crystal; symmetry; system; functional; remark; calculated energy band gap [eV]; expt.
hexagonal Be₂Ru; P6₃/mmc; (101̄0) facet, thickness t = 11.2 Å; DFT-LDA; -; 0.0; bulk Be2Ru (phase not stated): band gap = 0 eV (a metal, no gap)
trigonal TiMn₂O₆; P3̄1m; (101̄0) facet, thickness t = 4.1 Å; hybrid DFT (HSE06); "not the ground state; doubtful: so small a gap may close between the k-points"; 0.0; -
monoclinic Mg₂AgInSe₄; Cm; (010) facet, thickness t = 6.4 Å; HISS; -; 2.2; -
tetragonal Mg₂Au₃Bi; P4/mmm; (110) facet, thickness t = 9.4 Å; hybrid DFT (HSE06); -; 0.0; -